Computed values

formula  space group  case  method  remark  result
tetragonal Sn2AuCuLa  I-4m2  cell parameters taken from LaCuAuGe2  HSE06  -  N(E) within ~0.2 eV of E_F 0.196 states/eV per atom
tetragonal Co4EuP3  P4/mmm  -  r2SCAN  -  frequency of the lowest Γ-point optical mode (negative values denote imaginary frequencies) 91.95 1/cm
orthorhombic AgK7O4  Imm2  -  r2SCAN  -  density ρ 2.595 g/cc; mean NN distance 2.484 Å; cell length a 8.093 Å; b 8.654 Å; cell parameter along the c axis 8.144 Å; average nearest-neighbor distance at the 3-coordinate Ag site 2.361 Å
Eu2Zn2GeSn  P-6m2  -  HSE06  doubtful: it relaxed to a cell whose proportions differ from the given one's by over 8%  N(E) within ~0.2 eV of E_F 0.153 states/eV per atom; near-E_F spin polarization 74.58 %; polycrystalline shear modulus in the Voigt-Reuss-Hill approximation 34.45 GPa; E_Hill 81.64 GPa; elastic stiffness c11 117.1 GPa; elastic stiffness c12 25.77 GPa